| Formula | Symmetry | Case | Method | Result |
|---|---|---|---|---|
| Cd3AuRh4 | P4/mmm, no. 123 | - | PET-OMat-S (machine-learned potential) | energy of formation 0.04 eV/atom |
| Sr2GePtO6 | Fm-3m | - | r2SCAN meta-GGA | energy of formation -2.03 eV/atom |
| CoVGe2 | P4/nmm, no. 129 | +1% biaxial strain in the (001) plane, other dimensions held | r2SCAN meta-GGA | density of states within about 0.2 eV of the Fermi level 0.719 states/eV per atom; energy relative to the unstrained cell 3.327 meV/atom; mean in-plane stress, positive in tension 3.753 GPa |
| Ni9Pt2Co | P4/mmm, no. 123 | +1.6% uniaxial strain along [100] | DFT (PBEsol) | net moment 0.68 μB/atom |
| Zn2Mg2Se3Te | P3m1, no. 156 | - | BEEF-vdW | volume 27.3 Å³/atom |
| TaIrCu4 | F-43m | - | r2SCAN meta-GGA | lattice constant a 6.704 Å; density 13.83 g/cm³; mean distance to the nearest neighbour 2.502 Å |
| B2NP | - | two-dimensional crystal | DFT-LDA | electron affinity 3.93 eV |
| Mg2Cd3S2Te3 | R3m | - | evGW@r2SCAN | computed band gap 1.76 eV |